LiLuMo3O8 (P63mc, hexagonal), (10-10) slab | DFT (r2SCAN) | surface energy γ 1.75 J/m2
Cs7Li4TlTa4O16 (P1, triclinic), (010) slab | DFT (r2SCAN) | surface energy γ 0.16 J/m2
SbOCl2 (Fddd, orthorhombic), (130) slab | r2SCAN+rVV10 | surface energy γ 0.21 J/m2
Sr2HgTaO6 (P-1, triclinic), (100) slab | r2SCAN+D3 | surface energy γ 0.96 J/m2
ZnInGaGeAs4 (I-4), (211) surface | DFT (r2SCAN) | surface energy γ 0.72 J/m2
MnS (P63/mmc, hexagonal), (10-10) slab | DFT (r2SCAN) | surface energy γ 0.71 J/m2
KMg2BiSe (P21/c, monoclinic), (021) slab | r2SCAN+rVV10 | surface energy γ 0.48 J/m2
MgAg7 (Fm-3m), (311) surface | DFT (r2SCAN) | surface energy γ 1.05 J/m2
TiNbRu2 (Cmmm, orthorhombic), (131) slab | DFT (r2SCAN) | surface energy γ 2.55 J/m2
HfZrAl6 (I4mm), (114) surface | DFT-PBEsol | surface energy γ 1.58 J/m2
YSb (P-6m2, hexagonal), (11-22) slab | DFT (r2SCAN) | surface energy γ 0.75 J/m2
CuInGe2N4 (I-4, tetragonal), (102) slab | r2SCAN+rVV10 | surface energy γ 2.00 J/m2